DFT results

We ran ωB97X-D3(BJ) on gaseous HfEt(NMe2)3⁻ (doublet, anion of: tris(dimethylamido)(ethyl)hafnium) (remark: the ion is at best metastable) and found that its Hf-C distance (center to ligand) is 2.287 Å, its shortest Hf-N distance (center to ligand) is 2.088 Å, its longest Hf-N distance (center to ligand) is 2.120 Å, its smallest C-Hf-N angle is 94 degrees, its largest C-Hf-N angle is 116 degrees and its smallest N-Hf-N angle is 96 degrees. We ran ωB97X-D3(BJ) on gaseous GeHEt3⁺ (doublet, cation of: triethylgermane) and found that its Hirshfeld charge on the Ge atom is 0.50 e, its Hirshfeld charge on the lone H on the central Ge is -0.02 e, its least positive Hirshfeld charge on one ethyl ligand is 0.08 e, its most positive Hirshfeld charge on one ethyl ligand is 0.37 e, its Hirshfeld spin population on the Ge atom is 0.20 and its Hirshfeld spin population on the lone H on the central Ge is 0.01.